Calculations on TaVTc₂ in Fm-3m with r²SCAN yield a calculated band-gap energy of 0.00 eV. With DD-RSH-CAM, we obtain for NaScS₂ in R-3m a calculated band-gap energy of 3.46 eV. Calculations on NaBaPO4 in P-3m1 with HSE yield a calculated band-gap energy of 6.45 eV. Calculations on Y₂BrCl₅ in Pm with HSE yield a calculated band-gap energy of 4.91 eV. Calculations on double perovskite NaBa₂IO₆ with DD-r2SCANH with spin-orbit coupling yield a calculated band-gap energy of 6.02 eV. With HSE, we obtain for ScAlN₂ in P3m1 a calculated band-gap energy of 4.12 eV. In the lab, LiGaS2 (Pna21) shows a band gap of 4.15 eV. Calculations on LiGaS₂ (lithium thiogallate) in Pna2₁ (start: HSE06) with GW (G0W0@HSE06) yield a calculated band-gap energy of 5.11 eV. With HSE, we obtain for ZnCl2 in I41/amd a calculated band-gap energy of 5.14 eV. Calculations on Sr₂GaTaO₆ (strontium gallium tantalate) in I4/m with HSE yield a calculated band-gap energy of 5.70 eV. With HSE, we obtain for PbTeO₃ (lead tellurite) in P4₁ a calculated band-gap energy of 3.83 eV. With HSE, we obtain for Mg₂TaN₃ in C2/m a calculated band-gap energy of 2.15 eV. With HSE, we obtain for Ba₂H₃Cl in P-3m1 a calculated band-gap energy of 3.01 eV. Calculations on Ti₅Mo₅Ge₂B₄ in I4 with r²SCAN yield a calculated band-gap energy of 0.00 eV. Calculations on Ba₂Sr(PO₄)₂ in R-3m with HSE yield a calculated band-gap energy of 7.24 eV. Calculations on Sc4Mg3Cu2 in I4/mmm (no spin) with r²SCAN yield a calculated band-gap energy of 0.00 eV. Calculations on ZrOSe in Pnma with GGA-PBE yield a calculated band-gap energy of 1.59 eV.